First-principles data

Q: What does optB88-vdW//r2SCAN+rVV10 give for the reaction O-H* + Ru(EtCp)(dmpd) → O-Ru(EtCp)* + Hdmpd (Ru(EtCp)(dmpd) = (2,4-dimethylpentadienyl)(ethylcyclopentadienyl)ruthenium) at a full inhibitor layer of bis(dimethylamino)dimethylsilane (bound by SiMe2(NMe2)2 + H* → SiC4H12N* + C2H7N; 0.7 per nm²) on SiOCH, modeled as methylated amorphous SiO₂ with 2.8 Si-CH₃ and 1.4 OH per nm² (supercell area of 1.45 nm²) (remark: not checked against measurements; one patch of a glass that a learned potential made; the slab may have a lower form)?
A: The energy of the adsorbed products relative to the separated reactants is -0.22 eV and the ΔE_rxn (separated reactants → separated products) is 1.59 eV.

Q: What does optB88-vdW//rev-vdW-DF2 give for the reaction CH3N(C)CH2* → CH3N(C)CH* + H* on Ni(111) (remark: not checked against measurements)?
A: The reaction energy relative to isolated adsorbed species, without coadsorbate interactions is 0.19 eV.